DFT results

We ran MGGAC on tetragonal Pt3Cu (space group P4/mmm) and found that its mean density of states in a window of roughly ±0.2 eV centred on EF is 1.241 states/eV per atom and its average electron speed at the Fermi level is 3.675 10⁵ m/s.

We ran PET-OMAD-S (machine-learned potential) on monoclinic Cu2CdSnSSe3 (space group Cm) and found that its volume per atom is 23 Å^3/atom.

When orthorhombic Sc2HfS4 (space group Cmmm) is calculated with vdW-DF2, the wavenumber of the lowest-lying optical phonon at the Brillouin zone centre (negative if imaginary) is 92.46 cm⁻¹.

When cubic Cs2SrZnBr6 (space group Fm-3m) is calculated with hybrid DFT (HSE06), the heat of formation is -1.8 eV/atom.

When cubic ZnLa3O (space group Pm-3m) is calculated with SCAN (remark: doubtful), the mean density of states in a window of roughly ±0.2 eV centred on EF is 0.590 states/eV per atom.

When Cu3NbSe3Te (space group R3m) is calculated with r²SCAN+D3(BJ)-ATM, the volume per atom is 23 Å^3/atom.

We ran hybrid DFT (HSE06) on triclinic In2AlGaSe6 (space group P1) (at 2 GPa) and found that its calculated direct gap Eg,dir is 1.977 eV.

When cubic AuIn2 (space group Fm-3m) is calculated with MS2, the heat of formation is -0.3 eV/atom. Measurements on it find a formation enthalpy of -18 kcal/mol (298.15 K).

When monoclinic LuScIn4S8 (space group C2/m) (-1% biaxial strain in the (010) plane) is calculated with DFT (r2SCAN), the mean density of states in a window of roughly ±0.4 eV centred on EF is 0.383 states/eV per atom, the E_strain is 1.104 meV atom⁻¹ and the average in-plane stress (tensile positive) is -0.752 GPa.

We ran PET-MAD-S 1.6 (machine-learned potential) on triclinic Ag2AlAsS4 (space group P1) (+2.4% biaxial strain in the (001) plane) and found that its volume per atom is 22 Å^3/atom.

When tetragonal MoRuAu (space group I4mm) is calculated with LAK, the heat of formation is 0.2 eV/atom.

When orthorhombic GeSi9 (space group Imm2) is calculated with DFT (r2SCAN), the volume per atom is 20 Å^3/atom.

When orthorhombic Ag2CdGeS2Se2 (space group Fmm2) is calculated with PET-OMAD-S (machine-learned potential), the incompressibility is 58 GPa.

We ran DFT (PBEsol) on tetragonal Mg2IrPtCu4 (space group I4/mmm) and found that its heat of formation is -0.2 eV/atom.

When triclinic MgGaAlSeS2Te (space group P1) (-1.6% biaxial strain in the (001) plane) is calculated with SOGGA, the relative permittivity εr (electronic contribution, averaged over directions) is 6.122 and the static refractive index n(0) averaged over directions is 2.474.

We ran PBEsol+SOC on tetragonal Ba2CaAl (space group P4/mmm) and found that its mean density of states in a window of roughly ±0.2 eV centred on EF is 0.933 states/eV per atom and its average electron speed at the Fermi level is 2.902 10⁵ m/s.